Calculated properties

Q: What does PBE0-D3(BJ) on r²SCAN+rVV10 geometries give for one Ne atom in amorphous phase of Al2O3 (remark: not checked against measurements; a learned potential made the glass)?
A: The solution energy at the most stable site (relative to the free gas, negative if bound, median of 5 cells) is 0.31 eV.

Q: What does r²SCAN+rVV10//rev-vdW-DF2 give for SiF3(ads) on Mo(110) (remark: the same calculation in rev-vdW-DF2 missed its lab check)?
A: The formation energy relative to HF(g), SiH4(g) and H2(g) is -5.47 eV.